With BLYP, we obtain for AuInO2 (gold indium oxide) in R-3m, No. 166 a density of states within about 0.2 eV of the Fermi level of 0.165 states/eV per atom and a mean Fermi velocity of 1.857 10⁵ m/s.
Calculations on Hf4C3O in R-3m with PBEsol yield a density of states within about 0.2 eV of the Fermi level of 0.278 states/eV per atom.
With PBEsol, we obtain for ordered Ba0.5Sr0.5In in R3m, No. 160 a density of states within about 0.2 eV of the Fermi level of 0.413 states/eV per atom, a mean Fermi velocity of 2.577 10⁵ m/s, a shear modulus (Hill average) of 12.47 GPa, a Young's modulus (Hill average) of 30.79 GPa, an elastic constant C11 of 42.13 GPa and an elastic constant C12 of 18.46 GPa.
With MS-PBEl, we obtain for GeLaMn2Si in I4mm, No. 107 (+1.5% equibiaxial strain in (001)) a density of states within about 0.2 eV of the Fermi level of 0.622 states/eV per atom, a spin polarisation near the Fermi level of -47.94 %, a largest spin moment on one atom of 2.375 μB, an energy relative to the unstrained cell of 4.783 meV/atom and a mean in-plane stress, positive in tension of 3.096 GPa.
Calculations on Co3Pd2Ge3 (cobalt palladium germanide) in P3m1, No. 156 with HSE03 yield a density of states within about 0.2 eV of the Fermi level of 0.384 states/eV per atom, a spin polarisation near the Fermi level of -57.04 % and a largest spin moment on one atom of 1.978 μB.
With LAK, we obtain for LuScSi (lutetium scandium silicide) in I4/mmm, No. 139 a density of states within about 0.2 eV of the Fermi level of 0.943 states/eV per atom.
Calculations on IrCo2AgAl4 intermetallic in R-3m, No. 166 with MS-B86bl yield a density of states within about 0.2 eV of the Fermi level of 0.698 states/eV per atom.
Calculations on Heusler Co2MnSn with r2SCAN yield a density of states within about 0.2 eV of the Fermi level of 0.434 states/eV per atom, a mean Fermi velocity of 4.862 10⁵ m/s, a spin polarisation near the Fermi level of 17.65 % and a largest spin moment on one atom of 3.466 μB. Measurements on it find an ordered moment of 3.6 μB (L2_1, for Mn).